- HfSe in Cmcm: r²SCAN formation enthalpy -1.2 eV/atom
- tetragonal Co2PdNi4 in I4mm, no. 107: rMS-RPBEl (remark: doubtful: it includes the strain energy of another functional's geometry) formation enthalpy 0.0 eV/atom
- monoclinic Zr2NbWN4 in C2/m, no. 12: r²SCAN formation enthalpy -1.3 eV/atom
- orthorhombic CsRbNiBr5 in Imm2, no. 44: WC (remark: doubtful: it includes the strain energy of another functional's geometry) formation enthalpy -1.3 eV/atom
- rhombohedral CdPb4S4Se in R3m, no. 160: TPSS (remark: doubtful: it includes the strain energy of another functional's geometry) formation enthalpy -0.6 eV/atom
- hexagonal HfZrN2 in P-6m2, no. 187: r²SCAN+SOC (remark: doubtful: it includes the strain energy of another functional's geometry) formation enthalpy -1.9 eV/atom
- orthorhombic CoAl2 in Fddd, no. 70: r²SCAN formation enthalpy -0.4 eV/atom
- tetragonal Ca2Ir4ZnGe3 in P-4m2, no. 115: GGA-PBEsol formation enthalpy -0.6 eV/atom
- monoclinic Ru3Si4 in C2/m, no. 12: GGA-PBEsol formation enthalpy -0.4 eV/atom
- hexagonal V2MoCrN4 in P-6m2, no. 187: r²SCAN formation enthalpy -0.9 eV/atom
- V12W2SiGe in Fm-3: GGA-PBEsol formation enthalpy -0.2 eV/atom
- trigonal TiSn2S6 in P-31m, no. 162: HSE (remark: doubtful: it includes the strain energy of another functional's geometry) formation enthalpy -0.7 eV/atom
- tetragonal NiPdSi in P4/nmm, no. 129: r²SCAN formation enthalpy -0.7 eV/atom
- tetragonal Sc2ZrTiCo4 in P4/mmm, no. 123: GGA-PBEsol formation enthalpy -0.4 eV/atom
- Na3BiAs6Se12 in P-3: HSE formation enthalpy -0.4 eV/atom
- trigonal InSc3N3Sb in P3m1, no. 156: rev-vdW-DF2 formation enthalpy -1.2 eV/atom